DFT results

Within DFT-LDA, Pt4Si in I4/m is found to have an enthalpy of formation of -0.24 eV per atom.
LiNbO3-type zinc metatitanate in R3c (+0.8% uniaxial strain along [1-100]) was studied in DFT (PBEsol), where its total (electronic + ionic) dielectric constant equals 38.0. When unstrained ZnTiO3 (ilmenite, R-3) is measured, the static permittivity is 21 (ceramic, microwave, about 10 GHz).
Within HSE06 hybrid DFT, YInF6 in Fm-3m is found to have an enthalpy of formation of -3.50 eV per atom.
Within HSE06 hybrid DFT, TiZnIn2 in P4/mmm (on the lattice of ScZnIn2) is found to have a calculated E_gap of 0.00 eV.